{"compound": "interstitial oxygen in amorphous indium gallium zinc oxide (In:Ga:Zn = 2:1:1)", "system": "charge -2, as an oxide ion, with O bonded to Ga at 1.87 Å, Zn at 1.98 Å, Zn at 2.00 Å, In at 2.19 Å", "method": "DFT-r2SCAN", "remark": "a learned potential made the glass", "highest harmonic vibrational frequency of the defect atoms (host fixed) [1/cm]": 591, "q_Bader of that O [e]": -1.30}
{"compound": "the gas-phase reaction Si(CH3)3(N(CH3)2) + Si(NH2)4 → Si(CH3)3(NH2) + Si(NH2)3(N(CH3)2)", "system": "second reactant: a molecular model of an amino group; surface modeled: silicon nitride", "method": "transition-state theory with Eckart tunneling on r²SCAN-D4//ωB97X-D3(BJ)", "remark": "not checked against measurements", "decadic logarithm of the reaction rate constant in cm³ per molecule per second at 100 °C in the high-pressure limit": -33.2, "decadic logarithm of the reaction rate constant in cm³ per molecule per second at 200 °C in the high-pressure limit": -29.9, "decadic logarithm of the reaction rate constant in cm³ per molecule per second at 300 °C in the high-pressure limit": -27.7, "decadic logarithm of the reaction rate constant in cm³ per molecule per second at 400 °C in the high-pressure limit": -26.1}
{"compound": "gas-phase reaction Cr(PF3)6 → Cr(PF3)5 + PF3", "method": "PBE0-D3(BJ)", "Cr-P bond distance to the departing ligand in the reactant complex [Å]": 2.191, "sum of Wiberg-Mayer bond orders to the leaving ligand": 0.72, "relaxed force constant of the bond that breaks [N/m]": 201, "atoms-in-molecules (AIM) charge on the leaving ligand in the reactant [e]": -0.09, "vertical electronic dissociation energy (unrelaxed fragments) [kJ/mol]": 225}
{"compound": "product complex of the gas-phase reaction Al(CH3CH(CH3)O)(CH3)2 + Si(OCH3)(OSiH3)3 → Al(OSi(OSiH3)3)(CH3)2 + CH3CH(CH3)OCH3", "system": "singlet; second reactant: a molecular model of a methoxy group; surface modeled: silica", "method": "ωB97M-V//ωB97X-D3(BJ)", "remark": "not checked against measurements", "enthalpy relative to the separated reactants at 298 K [kJ/mol]": -148.6}
{"compound": "clean (111) surface of rhodium", "system": "surface Rh atom (bonded to 9 Rh, and to B of the adsorbate; 0.1 Å below the adsorbate-free surface's top heavy atom) beside intact adsorbed BCl3, adsorbed at a surface density of 1.01 × 10¹⁴ per cm²", "method": "PBEsol ΔSCF on r²SCAN+rVV10 geometries", "remark": "its lab check passed, but had no case like this; at best metastable, as a reacted form is lower", "Rh 3d5/2 core-level binding energy relative to EF (calibrated against one experimental peak) [eV]": 306.99, "ΔEB(Rh 3d5/2) relative to the substrate line [eV]": -0.22}
{"compound": "CoSi₂(111) (bare, Si-Co-Si termination)", "system": "C atom (bonded to 3 H and Al, and to Co of the surface) of intact adsorbed AlMe3, adsorbed at a surface density of 0.91 × 10¹⁴ per cm²", "method": "r²SCAN ΔSCF on r²SCAN+rVV10 geometries", "remark": "not checked against measurements; at best metastable, as a reacted form is lower", "ΔBE(C 1s) vs. C bonded to 3 H and Al in AlMe3(g) (adsorbate-free surface work function added) [eV]": -0.44, "initial-state part of the C 1s shift (relative to C bonded to 3 H and Al in gaseous AlMe3, after adding the adsorbate-free surface's work function) [eV]": 2.57, "final-state (screening) part of the C 1s shift (relative to C bonded to 3 H and Al in gaseous AlMe3, after adding the adsorbate-free surface's work function) [eV]": -3.01}
{"compound": "Mo/o-Hf₀.₅Zr₀.₅O₂/Mo stack in short circuit ((001)-oriented Pca2_1 film, (110)-oriented metal)", "system": "8 cation planes thick, ordered alloy, bcc Mo strained to fit the film, abrupt single-domain model, polarization counted from cubic fluorite, with Nb in place of all the outermost cations and 1/2 O added for each outermost cation at its top interface, polarized away from the top interface, planes counted from the interface that the polarization points away from", "method": "r²SCAN+rVV10", "remark": "not checked against measurements", "out-of-plane polar displacement of cations relative to anions in cation layer 7 [Å]": 0.26}
{"compound": "third saddle point along the reaction coordinate for Si–Ge cleavage by OH⁻ in water (SiGe modeled as a Si(GeH₃)F₂-GeH₃ cluster)", "system": "3 further explicit waters, etchant at 1 mol/L, associative path; at this point: H transfer", "method": "B3LYP-D4/C-PCM", "Si–Ge(leaving group) distance [Å]": 4.279, "magnitude of the unstable-mode frequency [1/cm]": 844}
{"compound": "Ir", "space_group": "Fm-3m, #225", "system": "free-standing (111) nanofilm (thickness 1.78 nm), thickness: 8 atomic layers, top-side adsorbate: ordered F at 7.8 atoms/nm², temperature: 300 K, transport direction: [10-1]", "method": "PBEsol on rescaled r²SCAN geometries", "remark": "not checked against measurements", "ballistic-limit G/W (chemical potential shift Δμ = -0.2 eV) [G₀/nm]": 34.5, "ballistic-limit G/W (chemical potential shift Δμ = -0.1 eV) [G₀/nm]": 33.6, "ballistic-limit G/W (chemical potential shift Δμ = +0.1 eV) [G₀/nm]": 32.5, "ballistic-limit G/W (chemical potential shift Δμ = +0.2 eV) [G₀/nm]": 33.1}
{"compound": "gaseous Rh(SiH3)Cl2", "method": "ωB97M-V//ωB97X-D3(BJ)", "ground-state multiplicity": 3}
{"compound": "amorphous indium gallium zinc oxide with an atomic ratio of In:Ga:Zn = 10:1:1", "system": "O atom (bonded to 3 In and 1 Ga; 2.68 Å from the defect) at interstitial H (charge -1; as H on metal; nearest metals In at 1.8 Å, In at 2.0 Å, Ga at 3.2 Å, In at 3.3 Å and Zn at 3.5 Å)", "method": "DFT-r2SCAN", "remark": "such values missed their lab check; a learned potential made the glass; usually not the lowest form at this charge", "nuclear quadrupole coupling constant C_Q of ¹⁷O [MHz]": 2.98, "ηQ": 0.59}
{"compound": "(111) face of bare copper", "system": "ordered monolayer of the carboxylic acid C7H5F9O2 (R-COOH → RCOO* + ½ H2, R = 1H,1H,2H,2H-perfluorohexyl), areal density 2.6 nm⁻², 1-molecule supercell", "method": "r²SCAN+rVV10 on rev-vdW-DF2 geometries", "remark": "this kind of calculation missed its lab check; such changes were mostly too negative", "Φ_coated − Φ_uncoated [eV]": -0.28}
{"compound": "InP", "space_group": "F-43m, #216", "system": "pure shear stress on the (111) plane in the [1-10] direction", "method": "DFT-r2SCAN", "interatomic distance of the most elongated In-P neighbor pair at 17.5% applied shear strain [Å]": 2.581, "interatomic distance of the most elongated In-P neighbor pair at 21% applied shear strain [Å]": 2.591, "interatomic distance of the most elongated In-P neighbor pair at 24.5% applied shear strain [Å]": 2.602, "interatomic distance of the most elongated In-P neighbor pair at 28% applied shear strain [Å]": 2.613, "interatomic distance of the most elongated In-P neighbor pair at 31.5% applied shear strain [Å]": 2.626, "interatomic distance of the most elongated In-P neighbor pair at 35% applied shear strain [Å]": 2.639}
{"compound": "amorphous indium gallium zinc oxide with an atomic ratio of In:Ga:Zn = 2:2:1", "system": "O atom (bonded to 3 In and 1 Ga at 1.88 to 2.48 Å), quenched sample no. 5, free of defects", "method": "DFT-r2SCAN", "remark": "such values missed their lab check; a learned potential made the glass", "nuclear quadrupole coupling constant C_Q of ¹⁷O [MHz]": -3.65, "ηQ": 0.65}
{"compound": "interstitial hydrogen in amorphous indium gallium zinc oxide (In:Ga:Zn = 1:1:4)", "system": "charge -1, H bonded to an O whose Zn neighbours lie at 1.98 and 1.99 Å, next O at 2.6 Å from the H", "method": "DFT-r2SCAN", "remark": "a learned potential made the glass; this method's wavenumbers just missed their lab check", "harmonic O–H stretch wavenumber [1/cm]": 3517, "oxygen–hydrogen bond length [Å]": 0.973, "net Bader charge of H [e]": 0.52}
{"compound": "bare molybdenum(110)", "system": "MoCl5 adsorbed on a full inhibitor layer of acetic acid (bound by AcOH → C2H3O* + O* + ½ H2; 3.9 per nm²), supercell area 1.54 nm², p_gas = 10 Pa", "method": "transition-state theory on r²SCAN+rVV10", "remark": "not checked against measurements; with estimated vibrations", "log10 θeq of the intact molecule at 400 °C, neglecting reactions": 0.0}
{"compound": "unsupported (11-20) slab of corundum-type α-Ga₂O₃ (space group R-3c) containing 6 cation layers", "system": "indexed in a 5.0 × 5.0 × 13.4 Å basis, double-sided H₂O adsorption, 2 per side per 39 Å² cell", "method": "one-shot HSE06 on r²SCAN+rVV10 orbitals and geometries", "remark": "not checked against measurements; sensitive to the arrangement of H", "ionisation potential shift relative to the clean slab (measured from the bulk valence band maximum, averaged over the two faces) [eV]": -1.77}
{"compound": "B4 ZnO", "system": "nickel replacing zinc (Ni_Zn), charge +1, spin 3/2, about C3v symmetry, nucleus: Ni with 4 O at 1.86 to 1.87 Å, part of the defect and with the most spin", "method": "DFT-HSE06", "∫(ρ↑ − ρ↓) dV over the atom's Voronoi cell [electrons]": 2.116, "site-projected net spin of s character (PAW sphere) [electrons]": -0.004, "integrated p spin density inside the atomic PAW sphere [electrons]": 0.036, "integrated d spin density inside the atomic PAW sphere [electrons]": 2.020}
{"compound": "Si₂CN₄", "space_group": "Aea2, #41", "system": "gallium replacing silicon (Ga_Si)", "method": "DD-RSH-CAM", "remark": "this method missed its lab check on levels", "zero-phonon energy for electron capture at a centre of charge 0 [eV]": 5.87, "Franck–Condon shift for electron capture at charge 0 [eV]": 0.85, "⟨ħω⟩ (e⁻ capture, initial q = 0) [meV]": 82, "lower bound on the Huang–Rhys factor S for electron capture in charge state 0": 10.4, "configuration-coordinate crossing-point barrier for electron capture by the 0 charge state [eV]": 7.37, "luminescence peak if a centre of charge 0 captures an electron radiatively [eV]": 5.02}
{"compound": "amorphous InGaZnO₄ generated with a cooling rate of 270 K/ps", "system": "In atom (bonded to 5 O; 3.22 Å from the defect) at an O vacancy holding one H (charge -1; as H on metal; the missing O was bonded to 2 In and 1 Ga; nearest metals Zn at 1.5 Å, In at 1.9 Å, Zn at 2.1 Å, Zn at 2.6 Å and Ga at 3.0 Å)", "method": "HSE06 on r²SCAN geometries", "remark": "such values missed their lab check, which had only other elements; a learned potential made the glass; metals trap two of the electrons, and in HSE06 such forms are almost never as stable as charge +1; includes a lasting rearrangement of the glass", "¹¹⁵In quadrupolar coupling constant C_Q [MHz]": 183}
{"compound": "non-crystalline Si₃N₄ with 4.3 surface NH₂ and 4.3 surface NH per square nanometer", "system": "reaction [C5HF6O2]* + HfCl4 → Cl* + [C5HF6O2]HfCl3 at a full inhibitor layer of hexafluoroacetylacetone (enol) (bound by Hhfac + NH2* → C5HO2F6* + NH3; 1.7 per nm²), less one molecule per cell,, cell footprint 1.16 nm²", "method": "HSE06-D3(BJ)//r²SCAN+rVV10", "remark": "not checked against measurements; from a constrained structure, not a true saddle; its edge-sharing tetrahedra may be unusually reactive; one patch of a glass that a learned potential made; other bonds change too; the slab has a lower form", "transition-state energy relative to the separated reactants [eV]": 0.06, "activation barrier from the adsorbed state [eV]": 2.13}
{"compound": "tetragonal (P42/nmc) ZrO2 with Gd on 6.25% of the cation sites, Sc on 6.25% of the cation sites and compensating vacancies on 3.12% of the O sites", "system": "stress-free, one quasi-random Zr28Gd2Sc2O62 cell", "method": "HSE06 on r²SCAN+rVV10 geometries", "remark": "not checked against measurements; 4f levels left out", "calculated bandgap (counting any defect levels) [eV]": 5.6}
{"compound": "an adatom of Bi on free-standing monolayer GaS", "method": "DFT-HSE06", "remark": "such sites, shapes and spins missed their lab check", "height of the Bi atom above the outermost atomic plane (q = +1) [Å]": 2.46, "net atomic charge of Bi from Bader analysis, charge state +1 [e]": 0.63, "overall spin moment when the charge is 0 [Bohr magnetons]": 3, "nearest-neighbor Bi–S distance in charge state 0 [Å]": 4.32, "height of the Bi atom above the outermost atomic plane (q = 0) [Å]": 3.78, "net atomic charge of Bi from Bader analysis, charge state 0 [e]": 0.02}
{"compound": "Al-doped tetragonal (P42/nmc) ZrO₂ with Al on 6.25% of cation sites and compensating vacancies on 1.56% of O sites", "system": "polar-phase (111) in-plane lattice, ε∥ = +1%, this phase in its lowest-energy epitaxial orientation, single quasirandom Zr₃₀Al₂O₆₃ supercell", "method": "DFT-r2SCAN", "remark": "the same calculation in r2SCAN+rVV10 missed its lab check; the tetragonal cell is distorted, and is tetragonal only on average", "direction-averaged clamped-strain static permittivity": 51.4, "static permittivity normal to the film at fixed strain, with its fourfold axis at about 55° to the film's normal": 43.8, "minimum principal static dielectric constant (clamped, constant strain)": 19.3, "intermediate principal value of the clamped static dielectric tensor": 58.1, "largest principal static εr at constant strain": 76.7}
{"compound": "clean (100)-oriented TiN surface", "system": "reaction PhSH → SH* + C6H5* (PhSH = benzenethiol), supercell area 1.16 nm², p_gas = 10 Pa", "method": "transition-state theory on r²SCAN+rVV10", "remark": "this method missed its lab check on sticking probabilities; with estimated vibrations", "log10 of the attempt frequency for reaction from the adsorbed state in s⁻¹ at 250 °C": 12.4, "decadic logarithm of the rate coefficient in s⁻¹ for reaction out of the adsorbed state at 250 °C": 6.0}
{"compound": "amorphous indium gallium zinc oxide with an atomic ratio of In:Ga:Zn = 2:3:1", "system": "O atom (bonded to 4 In at 2.10 to 2.31 Å), quenched sample no. 2, free of defects", "method": "DFT-r2SCAN", "remark": "such values missed their lab check; a learned potential made the glass; the sign means little, as η is near 1", "nuclear quadrupole coupling constant C_Q of ¹⁷O [MHz]": -2.39, "ηQ": 0.94}
{"compound": "chlorine-terminated m-HfO₂(-111) with a Cl surface density of 9.2 nm⁻²", "system": "reaction Hf(py)* + pyridine(g) → Hf(py)2* (py = pyridine) at a top Hf atom (originally bonded to 4 O and 3 Cl), simulation cell with a 1.31 nm² cross-section parallel to the surface", "method": "RPBE//r²SCAN+rVV10", "remark": "not checked against measurements; a state may be metastable; crowded by its periodic images; includes the strain of a crowded layer; may include a rearrangement of the surface", "ligand uptake energy (negative = exothermic) [eV]": 0.36}
{"compound": "the reaction SiClF3* → SiF3* + Cl* on Si-terminated hexagonal MoSi2(10-11)", "method": "rev-vdW-DF2", "remark": "this method missed its lab check", "forward activation barrier from the adsorbed reactant [eV]": 0.71, "TS energy vs. gas-phase reactant [eV]": 0.43}
{"compound": "Rh/h-BN free-standing monolayer with a pentagon-heptagon grain boundary, tilt angle 21.8°, homoelemental N-N bonds (one Rh atom)", "system": "relaxed adsorption configuration, approached from below", "method": "r²SCAN+rVV10", "q_Bader(Rh) [e]": 0.66, "m_Hirshfeld(Rh) [Bohr magnetons]": 0.86, "net magnetic moment (spin) [Bohr magnetons]": 1, "minimum Rh–N distance [Å]": 1.90}
{"compound": "4H-SiC", "space_group": "P63mc", "system": "Al on Si's site, on the 2b site with 4 C neighbours at a mean 1.89 Å", "method": "DFT-HSE06", "shortest Al–C bond length, q = 0 [Å]": 1.96, "displacement of Al from the lattice site in charge state 0 [Å]": 0.02}
{"compound": "gaseous Rh(OH)", "system": "name: hydroxorhodium", "method": "r²SCAN-D4//ωB97X-D3(BJ)", "remark": "the singlet is spin-contaminated, so the true gap is probably about twice this", "singlet–triplet electronic energy gap (ES − ET) [eV]": 0.27}
{"compound": "Zr in place of one Ru atom 1.3 Å below the Al-terminated RuAl(100) surface", "method": "rev-vdW-DF2", "signed vertical distance of Zr above the clean slab's top atoms [Å]": -1.31, "off-site relaxation distance of zirconium [Å]": 0.05, "Zr–Al nearest-neighbour distance [Å]": 2.76, "Zr–Ru nearest-neighbour distance [Å]": 2.78, "q_Bader(Zr) [e]": 1.03, "maximum host-atom displacement Δr_max [Å]": 0.30}